DFT results

With r2SCANh, we obtain for rhombohedral CrFrS$_2$ [R$\bar{3}$m, rhombohedral] (spin-parallel state) a calculated energy gap of 2.12 eV.